DFT results

LBO (LiB$_{3}$O$_{5}$) in Pna2$_{1}$, (201) facet by r²SCAN => surface energy 0.6 J/m^2
Hf$_{2}$ZrN$_{4}$ in I$\bar{4}$2d by HSE => theoretical lowest direct bandgap 1.77 eV, theoretical fundamental gap including spin–orbit effects 1.69 eV
ZrRu$_{3}$Al$_{2}$ in Cmmm by r²SCAN => modulus of rigidity (G) 98 GPa, Young modulus 254 GPa
Mg$_{11}$Fe$_{4}$O$_{15}$ in Immm by r²SCAN => atomic volume 9 Å^3/atom